DFT results

formula; space group; case; method; result
CaCuO2; P4/mmm; -; DFT (LDA); "average DOS within approximately ±0.2 eV of the Fermi level 0.186 states/eV per atom; average Fermi velocity 6.433 10⁵ m/s"
TaNbVN3; Amm2; -; SCAN; average DOS within approximately ±0.2 eV of the Fermi level 0.109 states/eV per atom
Ta2Al3; P4/m; -; PW91; average DOS within approximately ±0.2 eV of the Fermi level 0.446 states/eV per atom
molybdenum phosphide (MoP); P6_3/mmc; started as wurtzite; WC; "average DOS within approximately ±0.2 eV of the Fermi level 0.955 states/eV per atom; average Fermi velocity 3.966 10⁵ m/s"
MgZnGeSb2; P-6m2; -; WC; average DOS within approximately ±0.2 eV of the Fermi level 0.363 states/eV per atom
Au2CoIn; P3m1; -; DFT (LDA); "average DOS within approximately ±0.2 eV of the Fermi level 0.929 states/eV per atom; average Fermi velocity 2.704 10⁵ m/s; spin polarization near the Fermi level -62.88 %; largest local magnetic moment (spin contribution) 1.405 μ_B"
MoRu2Al; Fm-3m; -; DFT-PBE; "average DOS within approximately ±0.2 eV of the Fermi level 0.887 states/eV per atom; average Fermi velocity 2.529 10⁵ m/s"
PtAu; R-3m; +1.6% biaxial strain in the (0001) plane, other dimensions held; optB88-vdW; "average DOS within approximately ±0.2 eV of the Fermi level 0.626 states/eV per atom; average Fermi velocity 5.999 10⁵ m/s"
CuSe; P4/nmm; -2.25% uniaxial strain along [100], other dimensions held; PBE+D3(BJ)+SOC; "average DOS within approximately ±0.2 eV of the Fermi level 0.656 states/eV per atom; average Fermi velocity 4.763 10⁵ m/s"
cadmium silicon arsenide (CdSiAs2); R3m; +2.4% biaxial strain in the (0001) plane; DFT-PBE; average DOS within approximately ±0.2 eV of the Fermi level 0.264 states/eV per atom
Ni2PtPd; Pmmm; -; DFT-PBE; "average DOS within approximately ±0.2 eV of the Fermi level 1.517 states/eV per atom; spin polarization near the Fermi level -65.79 %; largest local magnetic moment (spin contribution) 0.762 μ_B"
Fe2CoNi; R3m; -; DFT-r2SCAN; "average DOS within approximately ±0.2 eV of the Fermi level 0.906 states/eV per atom; average Fermi velocity 2.851 10⁵ m/s; spin polarization near the Fermi level -71.29 %; largest local magnetic moment (spin contribution) 2.818 μ_B"
TaWCo6; P4/mmm; -2.4% biaxial strain in the (001) plane; DFT-PBE; average DOS within approximately ±0.2 eV of the Fermi level 0.912 states/eV per atom
Cu6Ir3Pt; P-6m2; -2.4% biaxial strain in the (0001) plane; PW91; average DOS within approximately ±0.2 eV of the Fermi level 0.867 states/eV per atom
perovskite-type LaRh3B; -; -; DFT-r2SCAN; average DOS within approximately ±0.2 eV of the Fermi level 0.705 states/eV per atom
IrNiSi2; Pmm2; +2% biaxial strain in the (001) plane, other dimensions held; DFT-PBE; "average DOS within approximately ±0.2 eV of the Fermi level 0.298 states/eV per atom; average Fermi velocity 5.285 10⁵ m/s"
WTiSe3Te; -; 2D sheet, -0.75% biaxial strain in its plane; DFT-PBE; "average DOS within approximately ±0.2 eV of the Fermi level 0.553 states/eV per atom; strain energy 1.474 meV atom⁻¹; avg. in-plane σ2D (tension > 0) -0.844 N/m"
ordered TaAs0.5P0.5; Imm2; -2.25% biaxial strain in the (001) plane; DFT (LDA); average DOS within approximately ±0.2 eV of the Fermi level 0.142 states/eV per atom
TaRuCo2; P4/mmm; +3% shear strain between [001] and [110]; DFT-PBEsol; "average DOS within approximately ±0.2 eV of the Fermi level 1.077 states/eV per atom; average Fermi velocity 3.112 10⁵ m/s"
delta-Al3Ni2; P-3m1; +0.8% uniaxial strain along [0001]; DFT-PBE; "average DOS within approximately ±0.2 eV of the Fermi level 0.269 states/eV per atom; strain energy 0.750 meV atom⁻¹; uniaxial normal stress (compression negative) 2.118 GPa"
Ti2NbMoN4; P3m1; -; PW91; average DOS within approximately ±0.2 eV of the Fermi level 0.649 states/eV per atom
CrPtS4; P2/m; -; RPBE; "average DOS within approximately ±0.2 eV of the Fermi level 0.428 states/eV per atom; spin polarization near the Fermi level 39.22 %; largest local magnetic moment (spin contribution) 2.421 μ_B"
beta′-CuZn; -; -; AM05; "average DOS within approximately ±0.2 eV of the Fermi level 0.247 states/eV per atom; average Fermi velocity 13.43 10⁵ m/s"
MnCuCd2; P4/mmm; +2.4% biaxial strain in the (001) plane, other dimensions held; DFT (LDA); "average DOS within approximately ±0.2 eV of the Fermi level 0.563 states/eV per atom; spin polarization near the Fermi level -48.37 %; largest local magnetic moment (spin contribution) 4.109 μ_B"